Computed values

1. bare TiN(100) surface, surface Ti atom (bonded to 5 N, and to N of the adsorbate; 0.1 Å below the adsorbate-free surface's top heavy atom) beside intact adsorbed aniline, adsorbed at a surface density of 0.86 × 10¹⁴ per cm²: RPBE ΔSCF on r2SCAN+rVV10 geometries (remark: its lab check passed, but had no case like this) Ti 2p3/2 binding energy shift relative to the substrate peak 0.07 eV
2. bare (001) surface of C54-TiSi2, surface Ti atom (bonded to 2 H and 8 Si, and to Si of the adsorbate; 0.1 Å above the adsorbate-free surface's top heavy atom) beside reacted trisilylamine (split into H8NSi3 (on Si and Ti) and H (on Si and Ti)), adsorbed at a surface density of 0.64 × 10¹⁴ per cm²: RPBE ΔSCF on r2SCAN+rVV10 geometries (remark: its lab check passed, but had no case like this; the thin slab distorts; the surface is metastable, as it has a lower form; other products may be lower) Ti 2p3/2 binding energy shift relative to the substrate peak 0.61 eV